DFT results

Crystal  Case  Functional  Remark  Result
the gas-phase dissociation CuCp(NCMe) → Cu(NCMe) + Cp  NCMe: acetonitrile  B2GP-PLYP-D3(BJ)//ωB97X-D3(BJ)  not checked against measurements  0 K bond dissociation energy 3.58 eV
the gas-phase reaction W(NtBu)2(NMe2)2 → W(NtBu)2(NMe2) + NMe2  -  r2SCAN-D4//PBE0-D3(BJ)  not checked against measurements  bond dissociation enthalpy at 298 K 334.7 kJ mol⁻¹
amorphous In-Ga-Zn oxide (In:Ga:Zn = 4:1:1)  O atom (neighbours Zn at 1.94 Å (which has 5 O), In at 2.04 Å (6 O), In at 2.05 Å (5 O); 3.16 Å from the defect) at an O vacancy (charge 0; the missing O was bonded to 3 In and 1 Zn; nearest metals In at 1.9 Å, In at 2.0 Å, In at 2.4 Å, Zn at 2.7 Å and Ga at 3.6 Å)  r2SCAN with a full core hole  such values missed their lab check; a learned potential made the glass; it may ionize in a larger cell  O K-edge XANES onset shift (same atom, with defect minus without) -0.18 eV; O K-edge XANES centroid shift (same atom, with defect minus without) -0.16 eV
NH3 on amorphous SiO2 carrying OSiMe3 and OH at 2.1 and 2.1 per nm², respectively  coverage 0.69 per nm², intact  CCSD(T)-corrected RPA+rSE//r2SCAN+rVV10  not checked against measurements; distant slab atoms move, so it may depend on the cell's size; one small patch, and a learned potential made the glass; the surface is metastable, as it has a lower form  binding energy to the surface (negative if bound) -0.61 eV
Si(111), with one F on each top Si atom  etch step (*Si)3SiF + H2O(g) → (*Si)3Si(OH) + HF(g) (H2O replacing F), 1.15 nm² cell  r2SCAN+rVV10  -  ZPE correction to the activation energy from the adsorbed state -0.06 eV; ΔE_ZPE of the transition state vs. separated reactants 0.01 eV; ZPE(adsorbed reactant state) − ZPE(separated reactants) 0.07 eV; zero-point vibrational energy (ZPVE) correction to the reaction energy, with reactants and products at infinite separation -0.03 eV
the reaction BHCl* → BCl* + H* on Ir(111)  -  r2SCAN+rVV10//rev-vdW-DF2  not checked against measurements  surface reaction energy ΔE, each adsorbate in its own cell -1.10 eV
amorphous In-Ga-Zn oxide (In:Ga:Zn = 10:1:1)  In atom (bonded to 5 O; 3.51 Å from the defect) at an O vacancy holding one H (charge -1; as H on metal; the missing O was bonded to 3 In; nearest metals Ga at 1.6 Å, In at 2.1 Å, In at 2.1 Å, In at 2.2 Å and In at 3.9 Å)  r2SCAN meta-GGA  such values missed their lab check, which had only other elements; a learned potential made the glass; it may ionize in a larger cell; metals trap two of the electrons, and in HSE06 such forms are almost never as stable as charge +1  ¹¹⁵In nuclear quadrupole coupling constant (C_Q) 187 MHz; quadrupolar asymmetry 0.79
bare W(110) surface  surface W atom (bonded to 10 W, and to Si and I of the adsorbate; 0.1 Å above the adsorbate-free surface's top heavy atom; one of 2 alike) beside reacted SiH2I2 (split into SiH2 (on W) and 2 × I (on W)), coverage 0.88 per nm²  r2SCAN on r2SCAN+rVV10 geometries  other products may be lower  Q_Bader of W (ground state) 0.07 e; Bader charge on W in the core-hole state, including the charge of the hole -0.56 e; CLS_max − CLS_min for W 4f7/2 over like atoms (initial state) 0.15 eV
free-standing (001) slab of polar orthorhombic (Pca21) ZrO2 with 4 cation layers  polar axis c, with 1 × (F⁻ added on the positive face and O replaced by F on the negative face) per 27 Å² cell  PBEsol on r2SCAN+rVV10 geometries  not checked against measurements; rough, as the bare film leaves this phase  energy of reaction of HF with the clean slab to give surface charges and H2O, per charge pair (negative if downhill) -1.507 eV
the gas-phase dissociative ionization e⁻ + MoOCl3 → MoCl3⁺ + O + 2 e⁻  -  r2SCAN-D4//ωB97X-D3(BJ)  not checked against measurements  thermochemical threshold at 0 K 15.07 eV
amorphous In-Zn-O with In:Zn = 1:3  O vacancy (charge +1; the missing O was bonded to 4 Zn; nearest metals Zn at 1.7 Å, Zn at 2.0 Å, Zn at 2.4 Å, Zn at 2.5 Å and Zn at 3.4 Å)  HSE06 hybrid DFT  not checked against measurements; a learned potential made the glass  Eq − ½(E_(q−1) + E_(q+1)) (> 0: charge state q never stable) 0.34 eV
gas-phase oxidative addition Ir(C2H4)Cp + Si2H6 → Ir(C2H4)(SiH3)2Cp  -  r2SCAN-D4//ωB97X-D3(BJ)  the same calculation in ωB97M-V missed its lab check on transition metals' reaction enthalpies  enthalpy change of the reaction at 298 K -286.7 kJ mol⁻¹